Simulation summary

A neutral S-on-Te antisite defect (S<sub>Te</sub>) in a sheet of Ga2 S1 Te1 (32-atom simulation cell) was studied in HISS (remark: doubtful), where its valence band maximum below the vacuum level equals 6.35 eV.
Within HSE06, the (100) surface of Mg2HgZnS4 in I-42m (11.3 Å film) is found to have a valence band maximum below the vacuum level of 6.55 eV.
the (11-20) I1 O6 Pt1 Rb1 surface in P312 (film 7.8 angstroms in thickness) was studied in PBEsol, where its valence band maximum below the vacuum level equals 6.10 eV.
Within HSE06, a slab cut parallel to the (11-20) plane of Bi1 Fr1 Zn1 (thickness of about 9 Å, with substitution of the outermost Bi by Sb) is found to have a valence band maximum below the vacuum level of 3.79 eV.
the (110) Au1 Ca1 Ge1 Y1 surface in F-43m (film 5.0 angstroms in thickness) was studied in TASK, where its valence band maximum below the vacuum level equals 2.79 eV.
Within HISS, the (100) surface of Cs2TeCl4Br2 in I4/mmm (11.3 Å film) is found to have a valence band maximum below the vacuum level of 7.01 eV.
A 2D form of Al1 Cd1 Cl4 in P-1 (1-layer) was studied in r2SCAN+rVV10, where its valence band maximum below the vacuum level equals 6.72 eV.
the (110) K1 Na1 Rb1 Sb1 surface in F-43m (film 5.8 angstroms in thickness) was studied in PBEsol, where its valence band maximum below the vacuum level equals 1.99 eV.